r²SCAN+rVV10 run on isolated HfO2(110) slab of 5 cation layers cleaved from the bulk polar orthorhombic Pmn21 phase, each surface loses 2 O per 47 Å² cell and gains 2 F per O lost, hkl referred to a 3.4 × 5.1 × 3.8 Å cell (remark: not checked against measurements) finished: ECN of cation layer 1 from each surface, averaged over the two sides = 5.9, ECN of cation layer 2 from each surface, averaged over the two sides = 6.6, ECN of cation layer 3 from each surface, averaged over the two sides = 6.7
HSE06 on r²SCAN geometries run on non-crystalline In–Ga–Zn oxide with [In]:[Ga]:[Zn] = 1:2:1, Zn atom (bonded to 4 O; to 5 O without the defect; 2.53 Å from the defect) at an O vacancy holding one H (charge +1; as H on metal; the missing O was bonded to 1 In, 1 Ga and 1 Zn; nearest metals Ga at 1.8 Å, In at 2.1 Å, Zn at 2.5 Å, Ga at 2.8 Å and Zn at 3.4 Å) (remark: such values missed their lab check; a learned potential made the glass) finished: zinc-67 quadrupolar coupling C_Q = -30.8 MHz